adlayer of tmeda on Ni/Si-terminated NiSi(111), 1.16 nm² cell, tmeda: tetramethylethylenediamine
functional: optB88-vdW//rev-vdW-DF2
remark: not checked against measurements
average binding energy per adsorbate at 0.9 per nm², with negative meaning bound: -1.78 eV
average binding energy per adsorbate at 1.7 per nm², with negative meaning bound: -1.53 eV
average binding energy per adsorbate at 2.6 per nm², with negative meaning bound: -1.45 eV

uncovered, distorted (100) face of TaN in its cubic phase, Si atom (in H4NSi2; bonded to 3 H and N) of reacted trisilylamine (split into SiH2 (on N and Ta), 3 × H (on Ta) and H4NSi2 (on N and Ta)), coverage = 0.65/nm2
functional: RPBE ΔSCF on r2SCAN+rVV10 geometries
remark: not checked against measurements; the thin slab distorts; the surface is metastable, as it has a lower form; the slab is probably too thin, so it may be 0.4 eV off; other products may be lower
Si 2p3/2 core-electron binding energy shift (ΔCEBE) relative to Si attached to 3 H and N in an isolated SiH3(NSi2H6) molecule, once the adsorbate-free surface's work function is added: -2.55 eV

porous organosilicate glass (SiCOH) with two methyl groups to three Si (modelled as Si27C18O45H54), one H2 molecule, at one cell's bottleneck, centred 2.77 Å from the nearest atom of the undisturbed glass, closest contact H to H 2.72 Å, at the transition state
functional: r2SCAN+rVV10
remark: the glass is a bond-switching model; the top is approximate, as no saddle converged
molecular Bader charge: 0.00 e
intramolecular bond length: 0.744 Å
maximum atomic displacement of the glass: 0.08 Å
energy cost of deforming the glass: 0.00 eV

near-interface V_O, monoclinic ZrO2(001) on amorphous SiO2, 0.2 Å into the monoclinic ZrO2 from interface 1, total charge +1, reaction: H in the O vacancy → the vacancy + H on a nearby anion
functional: HISS
remark: one path at one site in one model; not checked against measurements
reaction energy, ΔE: 1.95 eV

In-Gd co-doped wurtzite AlN with 16.7% In and 16.7% Gd on the cation sites, no applied stress, one SQS realization with cell contents Al32In8Gd8N48
functional: HSE06
remark: the same calculation in r2SCAN+rVV10 missed its lab check
electromechanical coupling coefficient k_t²: 7.3 %

cyclic CH(SiI)CHCHCHCH adsorbed on Si-terminated TaSi2(10-12)
functional: RPBE//rev-vdW-DF2
remark: the same calculation in rev-vdW-DF2 missed its lab check
E_f (vs. HI(g), SiH4(g), CH4(g), H2(g)): 5.81 eV

vanadium-doped 2H-MoS2 (P63/mmc) at a doping level of 7.7×10²⁰ atoms/cm³ (4.17% Mo-site substitution), layered bulk crystal, periodic neutral dopants, pristine r2SCAN+rVV10 cell, no SOC
functional: LAK on r2SCAN+rVV10 geometries
remark: not checked against measurements
ratio of free-hole concentration to dopant concentration: 1

gas-phase oxidative addition MoCp2 + CH3OH → MoH(CH3O)Cp2
functional: PBE0-D3(BJ)//ωB97X-D3(BJ)
remark: the same calculation in ωB97M-V missed its lab check on transition metals' reaction enthalpies
enthalpy of reaction at 298 K: -80.7 kJ/mol